crystal  symmetry  functional  remark  result
TlHgIrCl6  P312  r²SCAN+rVV10  -  average Bader volume of Tl 32.4 Å3; average Bader volume of Hg 20.9 Å3; average Bader volume of Ir 14.7 Å3; average Bader volume of Cl 29.3 Å3
CaN2F2  C2/m  r²SCAN+rVV10  -  EFG tensor eigenvalue Vzz for Ca 5.15 ×10²¹ V/m²; asymmetry parameter of the electric field gradient at Ca 0.01; Ca quadrupolar coupling constant CQ (absolute value) 5.08 MHz; highest-frequency Ca NQR line 1.09 MHz; EFG tensor eigenvalue Vzz for N -11.5 ×10²¹ V/m²; asymmetry parameter of the electric field gradient at N 0.02
Ra2H2Po  I4/mmm  r²SCAN+rVV10  -  volume 29.9 A^3/atom
CsHoMnCl6  P312  r²SCAN+U+rVV10 shifted to the HSE06 gap  -  refractive index for 589 nm light polarised normal to the c axis 1.67; index of refraction along c at a wavelength of 589 nm 1.66
C18H22N2O10  P-1  r²SCAN+rVV10  -  conduction-band effective mass 31.00 mₑ
Hf4Pd  I4/mmm  r²SCAN  -  unscreened Drude plasma energy 3.71 eV; smallest eigenvalue of the unscreened plasma frequency tensor 3.44 eV; position of the lowest plasmon resonance 16.36 eV; localised surface plasmon Q factor (−ε1/ε2) for 633 nm light 0.14; absorptance averaged over the solar spectrum in the opaque limit 40 %; VLT (10 nm film) 27 %
MnFe5Al6  Cmmm  r²SCAN  -  average QTAIM charge of Mn -0.48 e; average QTAIM charge of Fe -0.91 e; average QTAIM charge of Al 0.84 e
CsGaNpBr6  P312  r²SCAN+U  -  energy above the ground-state hull 170 meV atom⁻¹; ρ 3.83 g/cm3
CaLaZn3  Cmcm  r²SCAN  -  reflectance at a wavelength of 450 nm 59 %; reflectance at a wavelength of 550 nm 63 %; reflectance at a wavelength of 633 nm 68 %; reflectance at a wavelength of 650 nm 69 %
CrRh3Se4  P-43m  r²SCAN  With all its spins parallel, the crystal lies 3.5 meV per spin above this order in r2SCAN, which is far more than in the model. So its spins don't follow the model, and none of these values can be relied on  mean atomic spin moment of chromium including its induced spin density 1.03 Bohr magnetons
Sm(IO3)3·2H2O  P-1  r²SCAN+rVV10  -  modulus of rigidity 19.3 GPa; Young's modulus 48.2 GPa; Poisson coefficient 0.25; ρ 4.96 g/cm3; bulk modulus (K) 30.0 GPa; universal elastic anisotropy index 1.2
C14H26CoO6  P-1  r²SCAN+rVV10  -  Js 0.091 T
LaIr4Sn6  I-42m  r²SCAN  -  worst-axis resistivity scaling figure of merit ρ0 × λ 113 ×10⁻¹⁶ Ω m²
KTlCl4  I4_1/a  r²SCAN+rVV10  -  occupied Cl 3p band center relative to the valence band maximum -0.98 eV
Pd2Te3  R-3m  r²SCAN+rVV10  -  calculated E_gap with SO coupling 0.00 eV
Ca6PdIn5  Immm  r²SCAN  -  EFG tensor eigenvalue Vzz for Pd 1.41 ×10²¹ V/m²; asymmetry parameter of the electric field gradient at Pd 0.83; Pd quadrupolar coupling constant CQ (absolute value) 22.4 MHz; highest-frequency Pd NQR line 6.10 MHz
RuAl14  P42/mnm  r²SCAN  -  ΔEf -0.06 eV atom⁻¹
ScTi2Zn9  R-3m  r²SCAN  -  volume 15.1 A^3/atom
Ba3Sn2MoO9  C2/m  r²SCAN+U  -  K/G 1.69; longitudinal sound velocity 6.45 km s⁻¹; sound velocity vT (shear mode) 3.71 km s⁻¹; Debye sound velocity vD 4.12 km s⁻¹; TD 508 K; minimum lattice thermal conductivity κ_min 1.3 W/m·K
CsFeOsO6  P312  r²SCAN+U  -  average QTAIM charge of Cs 0.94 e; average QTAIM charge of Fe 1.94 e; average QTAIM charge of Os 2.93 e; average QTAIM charge of O -0.97 e
Sr4LaY3Te8  R-3m  r²SCAN+rVV10  -  ε2 at 0.5 eV excluding the intraband (Drude) term 1.0; ε2 at 0.75 eV excluding the intraband (Drude) term 5.9; ε2 at 1 eV excluding the intraband (Drude) term 4.0; ε2 at 1.25 eV excluding the intraband (Drude) term 1.8; ε2 at 1.5 eV excluding the intraband (Drude) term 1.9; ε2 at 2 eV excluding the intraband (Drude) term 1.7
RbKZnPb  Amm2  r²SCAN  -  average Bader volume of Rb 33.7 Å3; average Bader volume of K 27.4 Å3; average Bader volume of Zn 34.8 Å3; average Bader volume of Pb 58.6 Å3
La2Co3Al9  C2/c  r²SCAN  -  average Bader volume of La 21.1 Å3; average Bader volume of Co 24.4 Å3; average Bader volume of Al 13.0 Å3
Pb4SnS5  I4/mmm  r²SCAN+rVV10  -  conduction-band effective mass 0.17 mₑ
Cr2Ru3Ir3  Pm  r²SCAN  -  free-carrier plasma frequency 5.31 eV; square root of the mean-square Fermi velocity 4.55 ×10⁵ m/s; ρλ 8.73 ×10⁻¹⁶ Ω m²; minimum plasma frequency 5.23 eV; maximum plasma energy ħω_p 5.40 eV; product of resistivity and electron mean free path along the most favourable axis 8.54 ×10⁻¹⁶ Ω m²
C28H24HgN2O2S2  P-1  r²SCAN+rVV10  -  calculated spin-orbit-corrected direct band-gap energy 3.17 eV
LaSn2Bi2  Cmcm  r²SCAN+rVV10  -  D(EF) with spin-orbit interaction 0.56 per eV per atom
FrLiNd2O4  Cmcm  r²SCAN  -  hole effective mass along the c axis 2.6 mₑ; hole mass along the a-axis 6.4 mₑ; b-axis hole mass mh,b 19 mₑ
TlFeSbF6  P1  HSE  -  largest sphere-integrated Fe moment magnitude 3.38 Bohr magnetons
CsAgCdCl4  P21/m  r²SCAN+rVV10 shifted to the HSE06 gap  -  energy at which direct absorption first reaches 1 per micrometre 4.51 eV; calculated absorption threshold measured from the band-gap energy 0.67 eV; energy at which direct absorption first reaches 10 per micrometre 5.58 eV; absorption coefficient at 589 nm from direct transitions 0.00 per μm; ideal solar cell efficiency for a 0.5 μm thick absorber with direct absorption only 0.0 %
SrSn3Te4  Cmmm  r²SCAN+rVV10 shifted to the HSE06 gap  -  calculated absorption threshold measured from the band-gap energy 0.19 eV; energy at which direct absorption first reaches 10 per micrometre 1.21 eV; absorption coefficient at 589 nm from direct transitions 68 per μm; ideal solar cell efficiency for a 0.5 μm thick absorber with direct absorption only 13.3 %
RbSc5S8  C2/m  r²SCAN  -  calculated direct band gap 2.06 eV